Simulation summary

trigonal AlGaInSb<sub>3</sub> [#156] | GGA-PBEsol (remark: without LO-TO splitting) | top optical phonon: 311 cm-1
Al3InN4 [I4/mmm] | GGA-PBEsol | volume: 9.5 Å³/atom
MnVTe4 [P-6m2] | rev-vdW-DF2 | volume: 25.0 Å³/atom
orthorhombic ScLiSTe [#25], -3% equibiaxial strain in (001), other strain components zero | PET-OMat-S (machine-learned potential) | energy relative to the unstrained cell: 19.49 meV/atom | mean in-plane stress, positive in tension: -4.838 GPa
trigonal SnSi<sub>5</sub> [#156] | GGA-PBE | volume: 22.7 Å³/atom
FePd2Pt [Pmmm] | PET-OMat-S (machine-learned potential) (remark: without LO-TO splitting) | top optical phonon: 229 cm-1
tetragonal Sn<sub>3</sub>Mg<sub>5</sub>Na<sub>2</sub> [#139] | PET-OMAD-S (machine-learned potential) | lowest optical phonon at the zone centre (negative if imaginary): 46.99 cm⁻¹
tetragonal SnPbO<sub>2</sub> [#129], (001) biaxial strain, ε = -1.6% | PET-OMAD-S+D3(BJ) (machine-learned potential) | volume: 17.1 Å³/atom
trigonal SnHfS<sub>4</sub> [#156] | LDA | volume: 21.4 Å³/atom
trigonal NiMn<sub>2</sub>S<sub>2</sub>Se [#156], (11-20) biaxial strain, ε = +2% | GGA-PBE | density of states within about 0.2 eV of the Fermi level: 0.497 states/eV per atom | spin polarisation near the Fermi level: 26.29 % | largest spin moment on one atom: 3.900 μB
rhombohedral Al<sub>2</sub>InScO<sub>6</sub> [#146], (11-20) biaxial strain, ε = -2% | MACE-MPA-0 (machine-learned potential) | lowest optical phonon at the zone centre (negative if imaginary): 164.1 cm⁻¹
LuNbO4 [Cmmm] | GGA-PBE | mean electron mass: 0.92 m_e
Cd2PdIn [F-43m] | r²SCAN | energy of formation: -0.17 eV/atom
marcasite-type RuTe<sub>2</sub> [#58], uniaxial strain ∥ [100]: +3.6%, transverse dimensions constant | GGA-PBE (remark: doubtful) | energy relative to the unstrained cell: 14.88 meV/atom
hexagonal Cd<sub>2</sub>MgS<sub>3</sub> [#186], under 1.5 GPa | r²SCAN | volume: 23.9 Å³/atom
monoclinic ordered Ta<sub>0.25</sub>Nb<sub>0.75</sub>O<sub>2</sub> [#12], under 10 GPa | MACE-MPA-0 (machine-learned potential) | volume: 11.7 Å³/atom
orthorhombic PbSe [#63], +1.2% strain applied along the [100] axis | GFN1-xTB (tight binding) (remark: doubtful: it relaxed to a cell whose proportions differ from the given one's by over 8%) | lowest optical phonon at the zone centre (negative if imaginary): 30.21 cm⁻¹
trigonal WTiC [#156], (10-10) biaxial strain, ε = -2% | SevenNet-0 (machine-learned potential) | energy relative to the unstrained cell: 13.33 meV/atom | mean in-plane stress, positive in tension: -8.314 GPa
HfMoSe₂Te₂, isolated sheet | GGA-PBEsol (remark: doubtful: differences from other cells or methods may come from unequal k-meshes, smearings or other settings) | net moment: 0.00 μB/atom
monoclinic Ti<sub>2</sub>ZrPb<sub>3</sub>O<sub>9</sub> [#6], +1.6% equibiaxial strain in (010), other strain components zero | GGA-PBE | energy relative to the unstrained cell: 2.938 meV/atom | mean in-plane stress, positive in tension: 2.333 GPa
trigonal ordered Sn<sub>0.25</sub>Si<sub>0.75</sub>C [#156], (0001) biaxial strain, ε = +2% | GFN1-xTB (tight binding) | volume: 12.1 Å³/atom
monoclinic CrZn<sub>3</sub>Ni<sub>3</sub>O<sub>8</sub> [#12] | PBE+U | energy of formation: -1.53 eV/atom
rhombohedral ordered In<sub>0.5</sub>Ga<sub>0.5</sub>Se [#160] | SevenNet-0+D3(BJ) (machine-learned potential) (remark: without LO-TO splitting) | top optical phonon: 254 cm-1
NbTaCu₂S₆ [#26] | MACE-MPA-0 (machine-learned potential) | energy of formation: -0.74 eV/atom